ZnGa2S4 (P-42m, no. 111), substitutional N impurity at the S site | r2SCAN with HSE06 band edges | no. of unpaired electrons for defect charge +2: 1 | no. of unpaired electrons for defect charge +1: 0.00 | no. of unpaired electrons for defect charge 0: 1 | no. of unpaired electrons for defect charge -1: 0.00
RhSeI (P21/m) | r2SCAN+rVV10 | exfoliation energy: 16.4 meV Å⁻² | E_exfol/atom: 68 meV/atom | exfoliation energy relative to a lower-energy bulk stacking: 17.7 meV Å⁻²
Ba3InCl3F6(10-10) surface (P63/m, no. 176), Cl-terminated, with Ba and 2 F beneath | r²SCAN | surface relaxation Δz of the outer Cl atoms (relative to the slab center, outward positive): 0.07 Å
Co2Mn0.25V0.75Al (Fm-3m, no. 225), random-alloy phase | r²SCAN | E_form: -0.4 eV atom⁻¹
m-HfO2, complex formed by a substitutional S impurity at the O site and a substitutional Lu impurity at the Hf site | PBE0 (remark: Lu_Hf–S_O(+7) may not be converged; S_O(+8) may not be converged; a level of Lu_Hf–S_O may be missing) | pairing energy (Lu_{Hf} (q = -1) + S_{O} (q = +8) ⇌ (Lu_{Hf}-S_{O}) (q = +7), positive = bound): 1.90 eV
alpha-PbO2-type SnO2 (Pbcn), C on O's site | r2SCAN with HSE06 band edges (remark: further charges may be stable) | transition level ε(2+/4+) measured from the VBM: 1.99 eV | transition level ε(2+/4+) measured down from the CBM: 1.14 eV | transition level ε(+/2+) measured from the VBM: 2.16 eV | transition level ε(+/2+) measured down from the CBM: 0.97 eV | transition level ε(0/+) measured from the VBM: 2.77 eV | transition level ε(0/+) measured down from the CBM: 0.37 eV
BaMo2O2(P2O7)2 (P21/c, no. 14) | r2SCAN+U | E_form: -2.5 eV atom⁻¹
beta-InSe, substitutional Cl impurity at the Se site, in the growth that favours it most | r2SCAN+rVV10 with HSE06 band edges (remark: further charges may be stable) | defect formation energy with EF halfway between the VBM and CBM: 0.65 eV